La7Ge3 (space group No. 186); DFT-r2SCAN; average partial charge on lanthanum by Bader partitioning 0.85 e; average partial charge on germanium by Bader partitioning -1.96 e
Sn4PtPdSr2 (space group No. 38); DFT-r2SCAN; average partial charge on strontium by Bader partitioning 1.37 e; average partial charge on palladium by Bader partitioning -0.98 e; average partial charge on platinum by Bader partitioning -1.42 e; average partial charge on tin by Bader partitioning -0.09 e
Zn2Ca3P4 (space group No. 12); DFT-r2SCAN; average partial charge on calcium by Bader partitioning 1.44 e; average partial charge on zinc by Bader partitioning 0.50 e; average partial charge on phosphorus by Bader partitioning -1.33 e
InNi8Sc3 (space group No. 160); DFT-r2SCAN; average partial charge on scandium by Bader partitioning 1.53 e; average partial charge on nickel by Bader partitioning -0.60 e; average partial charge on indium by Bader partitioning 0.22 e
Ir4MgSc3 (space group No. 166); DFT-r2SCAN; average partial charge on scandium by Bader partitioning 1.62 e; average partial charge on magnesium by Bader partitioning 1.62 e; average partial charge on iridium by Bader partitioning -1.62 e
La2N2S (space group No. 15); DFT-r2SCAN; average partial charge on lanthanum by Bader partitioning 1.83 e; average partial charge on nitrogen by Bader partitioning -1.13 e; average partial charge on sulfur by Bader partitioning -1.39 e
Tl2SnTe5 (space group I4/mcm); r²SCAN+rVV10; average partial charge on thallium by Bader partitioning 0.50 e; average partial charge on tin by Bader partitioning 0.77 e; average partial charge on tellurium by Bader partitioning -0.35 e
LaC6N9 (space group No. 63); DFT-r2SCAN; average partial charge on lanthanum by Bader partitioning 2.32 e; average partial charge on carbon by Bader partitioning 1.79 e; average partial charge on nitrogen by Bader partitioning -1.45 e
Pt5Pd5Ta2 (space group No. 12); DFT-r2SCAN; average partial charge on tantalum by Bader partitioning 1.81 e; average partial charge on palladium by Bader partitioning -0.16 e; average partial charge on platinum by Bader partitioning -0.56 e
CsPbInBr4 (space group I4mm); r²SCAN+rVV10; average partial charge on cesium by Bader partitioning 0.86 e; average partial charge on lead by Bader partitioning 1.17 e; average partial charge on indium by Bader partitioning 0.76 e; average partial charge on bromine by Bader partitioning -0.70 e
ordered K1.5Na0.5SO4 (space group No. 164); DFT-r2SCAN; average partial charge on potassium by Bader partitioning 0.88 e; average partial charge on sodium by Bader partitioning 0.91 e; average partial charge on sulfur by Bader partitioning 4.06 e; average partial charge on oxygen by Bader partitioning -1.46 e
Ga5Ta6 (space group No. 194); DFT-r2SCAN; average partial charge on tantalum by Bader partitioning 0.59 e; average partial charge on gallium by Bader partitioning -0.70 e
Ru5Nb2Si (space group No. 55); DFT-r2SCAN; average partial charge on niobium by Bader partitioning 1.37 e; average partial charge on ruthenium by Bader partitioning -0.62 e; average partial charge on silicon by Bader partitioning 0.34 e
Ga2Ni4Co2C (space group No. 123); DFT-r2SCAN; average partial charge on cobalt by Bader partitioning 0.25 e; average partial charge on nickel by Bader partitioning -0.08 e; average partial charge on gallium by Bader partitioning 0.44 e; average partial charge on carbon by Bader partitioning -1.05 e
MoAg2CsBr8 (space group No. 2); r²SCAN+U+rVV10; average partial charge on cesium by Bader partitioning 0.87 e; average partial charge on silver by Bader partitioning 0.66 e; average partial charge on molybdenum by Bader partitioning 1.54 e; average partial charge on bromine by Bader partitioning -0.46 e
GaZnKF6 (space group No. 74); DFT-r2SCAN; average partial charge on potassium by Bader partitioning 0.94 e; average partial charge on zinc by Bader partitioning 1.53 e; average partial charge on gallium by Bader partitioning 2.21 e; average partial charge on fluorine by Bader partitioning -0.78 e
Mg2CaCs3Cl9 (space group No. 164); r²SCAN+rVV10; average partial charge on cesium by Bader partitioning 0.87 e; average partial charge on calcium by Bader partitioning 1.59 e; average partial charge on magnesium by Bader partitioning 1.75 e; average partial charge on chlorine by Bader partitioning -0.86 e
Sn8Co7 (space group No. 10); DFT-r2SCAN; average partial charge on cobalt by Bader partitioning -0.28 e; average partial charge on tin by Bader partitioning 0.25 e
AlReSi (space group No. 129); DFT-r2SCAN; average partial charge on rhenium by Bader partitioning -2.06 e; average partial charge on aluminum by Bader partitioning 1.69 e; average partial charge on silicon by Bader partitioning 0.36 e
NaMgGa(SO4)3 (space group R3c); DFT-r2SCAN; average partial charge on sodium by Bader partitioning 0.91 e; average partial charge on magnesium by Bader partitioning 1.80 e; average partial charge on gallium by Bader partitioning 2.17 e; average partial charge on sulfur by Bader partitioning 4.16 e; average partial charge on oxygen by Bader partitioning -1.45 e
Zn2Pt3Ti (space group No. 123); DFT-r2SCAN; average partial charge on titanium by Bader partitioning 1.49 e; average partial charge on platinum by Bader partitioning -0.91 e; average partial charge on zinc by Bader partitioning 0.63 e
CuRuF5 (space group Imm2); DFT-r2SCAN; average partial charge on copper by Bader partitioning 1.22 e; average partial charge on ruthenium by Bader partitioning 2.04 e; average partial charge on fluorine by Bader partitioning -0.65 e
Cu2MgLa6 (space group No. 71); DFT-r2SCAN; average partial charge on lanthanum by Bader partitioning 0.64 e; average partial charge on magnesium by Bader partitioning -0.80 e; average partial charge on copper by Bader partitioning -1.51 e
SnRhAgS4 (space group No. 74); DFT-r2SCAN; average partial charge on silver by Bader partitioning 0.46 e; average partial charge on rhodium by Bader partitioning 0.65 e; average partial charge on tin by Bader partitioning 1.64 e; average partial charge on sulfur by Bader partitioning -0.69 e